Simulation summary

HfTaTeSSe2 [Pm], +2.4% biaxial strain in the (001) plane / rVV10 / density of states within about 0.4 eV of the Fermi level 0.520 states/eV per atom / energy relative to the unstrained cell 11.26 meV/atom / mean in-plane stress, positive in tension 2.863 GPa
W2Mo2S2Te5Se [Cm], biaxial ε∥ = +1.5%, (001) plane / HSE06+D3 / volume 23 Å³ per atom
FeCo5Li2 [I4/mmm] / PBEsol / energy of formation 0.2 eV per atom
C8H6N2O2Te4 [P-1], pressure: 1.5 GPa / rev-vdW-DF2 / density of states within about 0.4 eV of the Fermi level 0.077 states/eV per atom